N<sub>2</sub>H<sub>3</sub>I<sub>3</sub> (space group P2<sub>1</sub>/m, monoclinic), Ge<sub>N</sub> (4-fold site), sublattice concentration 1/8 | rVV10 | ΔE<sub>sub</sub>: -2.16 eV
intermetallic YRhZn<sub>4</sub> (space group F-43m, cubic), La<sub>Y</sub>, sublattice concentration 1/4 | GW (G₀W₀@r2SCAN) | theoretical widest DOS gap near the Fermi level E<sub>F</sub>: 0.642 eV | theoretical HOMO-LUMO energy gap ΔE<sub>HL</sub>: 0.642 eV
intermetallic Co<sub>2</sub>CuAl<sub>2</sub> (space group Fmmm, orthorhombic) | BEEF-vdW | magnetic moment per atom: 0.46 μB/atom
CdSnO3 (space group R3c), (11-20) surface, 5.5 Å film | GAM (remark: doubtful: it includes the strain energy of another functional's geometry) | E<sub>surf</sub>: 0.74 J m-2